{"formula": "TiFeB2", "sg": "Pmn21", "case": "(100) surface, 7.5 Å film", "xc": "PBE", "remark": "not the ground state", "electron work function [eV]": 4.22}